Simulation summary

Calculations on CsRhIrSb2 [I-4m2] with r²SCAN+rVV10 yield a Fermi-level DOS projected onto Rh 4d orbitals (per eV per Rh atom) of 0.25, a Fermi-level DOS projected onto Ir 5d orbitals (per eV per Ir atom) of 0.27, a Fermi-level DOS projected onto Sb 5s orbitals (per eV per Sb atom) of 0.009 and a Fermi-level DOS projected onto Sb 5p orbitals (per eV per Sb atom) of 0.32.

Calculations on Mn3SiO4F2 [Pnma] with r²SCAN+U yield a principal EFG component V_zz at the Si site of -1.74 ×10²¹ V/m², a silicon electric field gradient (EFG) asymmetry parameter of 0.25, a principal EFG component V_zz at the F site of -5.65 ×10²¹ V/m² and a fluorine electric field gradient (EFG) asymmetry parameter of 0.60.

Calculations on orthorhombic Au₅Pd₆Ca [Immm, #71] with DFT-r2SCAN yield a principal EFG component V_zz at the Ca site of 1.20 ×10²¹ V/m², a calcium electric field gradient (EFG) asymmetry parameter of 0.54, a Ca quadrupolar coupling constant C_Q (absolute value) of 1.18 MHz and a maximum calcium nuclear quadrupole resonance (NQR) frequency of 0.245 MHz.

Calculations on tetragonal Tl₃Tb₅ [I4/mcm, #140] with DFT-r2SCAN yield a mean imaginary part of the interband dielectric function from 800 to 2500 nm of 36.

Calculations on tetragonal UEu₂F₈ [I4/mmm, #139] with r²SCAN+U yield a ρλ product along the least favorable axis of 321 ×10⁻¹⁶ Ω m² and a current spin polarisation P of 100 %.

Calculations on rhombohedral SnU₃Rb₃Se₈ [R3̄m, #166] with r²SCAN+rVV10 yield an average volume of rubidium atoms by Bader partitioning of 29.5 Å3, an average volume of uranium atoms by Bader partitioning of 21.7 Å3, an average volume of tin atoms by Bader partitioning of 24.0 Å3 and an average volume of selenium atoms by Bader partitioning of 38.2 Å3.

With DFT-r2SCAN, we obtain for Ba2Bi2CuZnF14 [C2/c] a magnetic polarization J of 0.038 T.

With r²SCAN+rVV10, we obtain for rhombohedral Ti₃SbS₈ [R3̄m, #166] a B_0 of 38 GPa.